When the loss of CH3CH(CH2)CH3 from Ti(CH3CH(CH2)CH3)(CH3)Cl2* to form Ti(CH3)Cl2* + CH3CH(CH2)CH3* on γ-TiAl(110) (Al-terminated) is calculated with RPBE//rev-vdW-DF2 (remark: the saddle has no imaginary mode on a rigid slab; may include the slab's own magnetism), the barrier height from the adsorbed reactant to the transition state is 0.53 eV.
We ran RPBE//rev-vdW-DF2 on the reaction Pt(acac)* → Pt(CH3C(O)CHC(CH2)O)* + H* on Si-terminated PtSi(011) (axes b < a < c) (acac: acetylacetonate) (remark: the barrier may be too low, as DFT didn't follow the whole path) and found that its barrier height from the adsorbed reactant to the transition state is 1.12 eV.